Computed values

KAg2PSe3S (Cm) / r2SCAN+rVV10 / effective mass of holes at 15° to the ab-plane normal: 0.44 m_0 / m$_h$* along b: 0.45 m_0 / hole eff. mass (15° from a): 0.62 m_0
Ba$_5$GeSb$_2$ (Pnma) / r2SCAN+rVV10 shifted to the HSE06 gap / refractive index in the long-wavelength limit: 3.52 / ion-clamped dielectric constant: 12.4 / refractive index n (λ = 589 nm): 3.38 / birefringence Δn at long wavelengths: 0.201 / birefringence at a wavelength of 589 nm: 0.543 / direct absorption onset at α = 1 μm⁻¹: 0.94 eV
Pt$_2$PdNi (P4/mmm) / r²SCAN / bulk modulus: 230 GPa
Sn$_2$Y$_4$Ge (C2/m) / r²SCAN / N(E$_F$) with SOC: 0.49 per eV per atom
C$_3$H$_5$KN$_2$O$_5$ (Pnnm) / r2SCAN+rVV10 / energy spacing of the two uppermost valence bands: 0.00 eV
Pr$_5$O$_{10}$Te$_2$Br$_3$ (C2/m) / r²SCAN (remark: 4f levels left out) / E$_{hull}$: 0.0 meV/atom / crystal density: 5.81 g/cm^3 / ΔH$_f$ (incl. SOC): -2.722 eV/atom
C$_{15}$H$_{17}$BrO$_3$S (P-1) / r2SCAN+rVV10 / electron density-of-states effective mass: 4.8 m_0 / effective DOS N$_c$ (T = 300 K): 2.6e+20 cm^-3 / energy separation to the next conduction band: 0.22 eV / hole effective mass m$_p$*: 6.9 m_0 / density-of-states mass m$_d$* for holes: 8.4 m_0 / valence band effective density of states N$_v$ at room temperature: 6.1e+20 cm^-3
PuBaCsBr$_6$ (P-31c) / r2SCAN+U / occupied Pu 5f band center relative to the valence band maximum: -0.56 eV / number of 4p electrons per bromine atom in filled states: 5.5 / occupied Br 4p band center relative to the valence band maximum: -1.89 eV
BaCaCdCl6 (P-31c) / r2SCAN+rVV10 / energy spacing of the two uppermost valence bands: 0.00 eV
GaLaO$_2$S (P4mm) / r²SCAN / average volume of lanthanum atoms by Bader partitioning: 18.8 Å^3 / average volume of gallium atoms by Bader partitioning: 9.3 Å^3 / average volume of oxygen atoms by Bader partitioning: 13.8 Å^3 / average volume of sulfur atoms by Bader partitioning: 28.7 Å^3
CeKCsS$_3$ (C2/c) / r2SCAN+rVV10 / occupied Ce 4f band center relative to the valence band maximum: -0.63 eV / number of 3p electrons per sulfur atom in filled states: 4.8 / occupied S 3p band center relative to the valence band maximum: -1.02 eV
Tl3IBrF (P21/m) / r2SCAN+rVV10 / electron density-of-states effective mass: 1.4 m_0 / effective DOS N$_c$ (T = 300 K): 4.2e+19 cm^-3 / energy separation to the next conduction band: 0.09 eV / hole effective mass m$_p$*: 0.93 m_0 / density-of-states mass m$_d$* for holes: 2.4 m_0 / valence band effective density of states N$_v$ at room temperature: 9.5e+19 cm^-3
NaCsS (P4/nmm) / r2SCAN+rVV10 / basal-plane hole effective mass: 1.7 m_0 / hole effective mass along the c axis: 3.6 m_0
Ga$_4$PtIr$_3$Sr$_2$ (P-4m2) / r²SCAN (remark: metallic, and in good metals electrons carry most of the heat) / K/μ: 3.00 / v$_l$: 4.07 km s⁻¹ / shear-wave speed c$_s$: 1.96 km s⁻¹ / average acoustic velocity: 2.20 km s⁻¹ / Debye temperature (Θ$_D$): 245 K / lower limit of lattice thermal conductivity: 0.62 W m-1 K-1
AgCeTeSe (R-3m) / r2SCAN+rVV10 / number of 4d electrons per silver atom in filled states: 9.9 / occupied Ag 4d band center relative to the valence band maximum: -4.52 eV / number of 5d electrons per cerium atom in filled states: 1.8 / number of 4f electrons per cerium atom in filled states: 1.2 / occupied Ce 4f band center relative to the valence band maximum: -0.33 eV / number of 5s electrons per tellurium atom in filled states: 1.7
PuZn2P2 (P-3m1) / r²SCAN / band center ε_3p − E$_F$ of occupied P states: -4.07 eV